Simulation summary

## hydroxylated monoclinic HfO2(-111), with 2.3 terminal OH and 2.3 bridging OH per nm², Hf atom (in C2H7HfO3; bonded to 3 O, and to 2 O of the surface) of the adsorbed product of the step O-Hf(OMe)3* + H2O → O-Hf(OH)(OMe)2* + MeOH (earlier: Hf(OMe)4 monomer binds at O-H and loses OMe as MeOH), coverage 0.76 per nm²
r²SCAN+rVV10 results
remark: the product may have lower forms
smallest bond length d(Hf–O): 1.94 angstrom
largest bond length d(Hf–O): 2.06 angstrom
closest Hf–O contact distance to the surface: 1.92 angstrom
longest Hf–O bond length to the surface: 2.12 angstrom
height along the surface normal, measured from the adsorbate-free slab's topmost heavy atom: 0.8 angstrom